HSE06+D3 run on SeF4 (P212121) finished: highest vibration at Γ, without the longitudinal shift, in HSE06 = 752 cm⁻¹, share of the strongest infrared line in the strength of all, in HSE06 = 23 %, strength of the strongest infrared line in HSE06 = 341 km/mol per formula unit, strength per volume of all the infrared lines in HSE06 = 17.92 km/mol per Å³, frequency of the strongest infrared line in HSE06 = 485 cm⁻¹
r2SCAN run on AlCo4Mn3 (#139) finished: energy of formation = -0.23 eV/atom
r2SCAN run on Ge5Te6 (#15) finished: theoretical band gap = 0.22 eV
r2SCAN+rVV10 run on half-Heusler SnNiZr (#216), temperature: 900 finished: lattice thermal conductivity along c at 900 K by the Boltzmann equation in r2SCAN = 5.99 W/(m K)